First-principles data

formula; symmetry; method; magnetic moment [Bohr magnetons per atom]
intermetallic MgZn3; P63/mmc; DFT (r2SCAN); 0.00